## Si (Fd-3m), C substituting for Si at an undissociated 60° dislocation, Burgers vector 1/2⟨110⟩, line along ⟨110⟩, glide plane (111), core structure: glide set, with a 5/7 ring and its core atoms paired along the line, one defect per 15.4 Å of line
r2SCAN results
remark: this method missed its lab check
defect–dislocation interaction energy, attraction counted as positive, Fermi energy 0.21 eV above the valence band edge: 1.33 eV
defect–dislocation interaction energy, attraction counted as positive, Fermi energy 0.34 eV above the valence band edge: 1.33 eV